Simulation summary

Formula	Symmetry	Case	Theory	Remark	Average electron effective mass [m_e]
BaSiO3	R-3m	-0.75% biaxial strain in the (0001) plane	HSE06	-	0.41
Th2NAsO	Cm, #8	-	r2SCAN+rVV10	-	0.73
AgKO2	Pmmm, #47	-	HSE06	-	0.73
Bi2CN2O2	P-3m1, #164	-	HSE06	doubtful	0.65
Cd5MgS2Te4	P3m1, #156	-	TASK	-	0.19
YLiO2	P4/nmm, #129	-	TPSS	-	0.55
Cd3Zn2Se3Te2	Cm	-2.25% uniaxial strain along [100], other dimensions held	PBEsol	-	0.06
C9Fe3O9Te2	P-1, #2	-	r2SCAN+rVV10	doubtful	4.94
Ca2Cs4Cl4IBr3	Amm2, #38	uniaxial strain ε = -1% along [010]	LDA	-	0.35
Al2Mg2Se5	P-3m1, #164	under 1 GPa	GLLB-SC	-	0.22
TiMgCl6	P-3, #147	-	mBEEF	-	3.47
ZrZnCu2SSe3	P1, #1	-	r2SCAN	-	0.60
BeZn3Se4	P-43m	+3% uniaxial strain along [001], other dimensions held	GLLB-SC	-	0.15
C4H7BrINTe2	Cc, #9	under 6 GPa	r2SCAN+D4	-	1.52
MgSr2BaTe4	P2/m, #10	-	MS-PBEl	-	0.20
C5FeO5	C2/c, #15	under 6 GPa	mBJ	-	3.21